the monoclinic intermetallic MnNi$_{2}$ (110) surface in C2/m was studied in DFT-r2SCAN, where its work function Φ equals 4.3 eV. the A15 Mo$_{3}$Os (100) surface was studied in RPBE (remark: on the Mo2Os side of (100), next to Mo and Os), where its dissociative adsorption barrier of gas-phase N$_{2}$ (RPBE) equals 0.03 eV.